DFT results

rSCAN run on Al3Mo2V2 [No. 166], neutral Mo vacancy, 28-atom cell, from the pure elements (remark: doubtful: it includes the strain energy of another functional's geometry) finished: defect formation energy = 1.98 eV
WC run on YZrGe, (100) film, about 8 Å thick (on the ordered crystal's own axes) finished: work function = 2.75 eV
PBEsol run on (11-20)-oriented CCuNb2S2 surface [No. 156], 10.0 Å film finished: mean distance to the nearest neighbour = 2.184 Å, distance between the film's outermost nuclei = 9.119 Å, shortest distance between two atoms = 2.064 Å
r²SCAN run on (100)-oriented SiV7 surface [No. 139], 6.3 Å film finished: mean distance to the nearest neighbour = 2.484 Å, distance between the film's outermost nuclei = 4.246 Å, shortest distance between two atoms = 2.437 Å
LDA run on GaNbO4 [No. 82], Ga-site Ge, 1 in 4 finished: net spin moment of the cell = 1 μB, largest spin moment on one atom = 0.205 μB
LDA run on Pd5Si [No. 63], Si-site Pb, 1 in 6 (remark: doubtful: it includes the strain energy of another functional's geometry) finished: substitution energy = 2.79 eV
BLYP run on (11-20)-oriented Ga4InPSb4 surface [No. 160], 4.3 Å film finished: ionization potential = 4.53 eV
r²SCAN run on AlCGe6Si6 [No. 1], far pair (remark: doubtful) finished: interaction energy of the pair (negative for attraction) = -0.089 eV